crystal; symmetry; case; functional; remark; result
alpha-GaN; -; Ni interstitial, neutral defect, directionally averaged; PBEsol (partly with r2SCAN force constants) + T-matrix and Boltzmann transport; "the same calculation in r2SCAN missed its lab check; rough, as an atom is too loosely held to be harmonic"; "lattice contribution to the thermal conductivity at room temperature with 1 × 10¹⁷ defects per cm³ 224 W/mK; lattice component of the thermal conductivity at room temperature with 1 × 10¹⁸ defects per cm³ 217 W/mK; kL (300 K, defect conc. 1e19 cm⁻³) 175 W/mK; κ_latt(300 K) at a defect concentration of 1×10²⁰ cm⁻³ 72.5 W/mK; lattice part of the thermal conductivity at room temperature with 1 × 10²¹ defects per cm³ 15.4 W/mK"
bixbyite In2O3; #206; B incorporated on the In sublattice, C2 In site, +3 charge, spin-polarized with 1 unpaired electron(s), off-site B, phonon–carrier scattering neglected, defect density 1e20 cm⁻³; PBEsol (partly with r2SCAN force constants) + T-matrix and Boltzmann transport; "the same calculation in r2SCAN missed its lab check on dopants that give free carriers; the defect's scattering is probably a little low; leaves out scattering by the defect's spin or reorientation; rough, as an atom is too loosely held to be harmonic"; κ_lat at room temperature with the defect modeled as a pure force-constant perturbation 8.44 W/mK
4H-SiC; P63mc; Pd on Si's site, 4H polytype, hexagonal (h) Si site, charge +2, no free-carrier scattering, 1e20 defects/cm³, averaged over directions; HSE06 (partly with r2SCAN force constants) + T-matrix and Boltzmann transport; "the same calculation in r2SCAN missed its lab check on dopants that give free carriers; the defect's scattering is probably a little low; from a small supercell, whose images affect the defect strongly"; κ_lat at room temperature with the defect modeled as a pure force-constant perturbation 280 W/mK
cubic AlP; -; B interstitial, defect charge +1, concentration 1e20 cm⁻³, carrier-phonon scattering not included; r2SCAN + T-matrix and Boltzmann transport; "this method missed its lab check on dopants that give free carriers; the defect's scattering is probably a little low"; phonon thermal conductivity at room temperature including only the defect's force-constant perturbation and not its mass 48.7 W/mK
β-Si3N4; -; Sr incorporated on the Si sublattice, q = -2, Sr relaxed off-site to a vacancy–interstitial-like geometry, no electron–phonon scattering, isotropic average; HSE06 (partly with r2SCAN force constants) + T-matrix and Boltzmann transport; "the same calculation in r2SCAN missed its lab check on dopants that give free carriers; the defect's scattering is probably a little low; rough, as it's largely extrapolated to long waves; this method makes the pure crystal's conductivity far too high"; lattice part of the thermal conductivity at room temperature with 1 × 10²¹ defects per cm³ 21.1 W/mK
zinc-blende GaAs; -; Hf incorporated on the Ga sublattice, electrically neutral, paramagnetic with 1 unpaired e⁻; r2SCAN + T-matrix and Boltzmann transport; "this method missed its lab check; leaves out scattering by the defect's spin or reorientation; the force constants are rough; sensitive to a small gap between the defect's levels"; "lattice contribution to the thermal conductivity at room temperature with 1 × 10¹⁷ defects per cm³ 42.5 W/mK; lattice component of the thermal conductivity at room temperature with 1 × 10¹⁸ defects per cm³ 41.5 W/mK; kL (300 K, defect conc. 1e19 cm⁻³) 35.6 W/mK; κ_latt(300 K) at a defect concentration of 1×10²⁰ cm⁻³ 21.4 W/mK; lattice part of the thermal conductivity at room temperature with 1 × 10²¹ defects per cm³ 8.26 W/mK"
ZnInGaO4; #160; B interstitial, ordered host, 1×10²⁰ defects per cm³ in charge state +3, excluding free-carrier scattering; HSE06 (partly with r2SCAN force constants) + T-matrix and Boltzmann transport; "the same calculation in r2SCAN missed its lab check on dopants that give free carriers; the defect's scattering is probably a little low; the real, disordered material conducts heat much less well"; "in-plane (⊥ c) lattice thermal conductivity at room temperature 16.0 W/mK; phonon thermal conductivity parallel to the c-axis at room temperature 11.0 W/mK"